Simulation summary

AuZrMg₂ (P3)
functional: DFT-r2SCAN
remark: the magnetic order is undecided
magnetic moment: 0.01 Bohr magnetons per atom

Ni₂Sb₂Te₅ (P3)
functional: r2SCAN+rVV10
cell volume per atom: 27.1 A^3/atom

Sn₃GeTe₄ (I4/mmm)
functional: r2SCAN+rVV10
magnetic moment: 0.00 Bohr magnetons per atom

Sc₂Si (I4/mcm)
functional: DFT-r2SCAN
magnetic moment: 0.60 Bohr magnetons per atom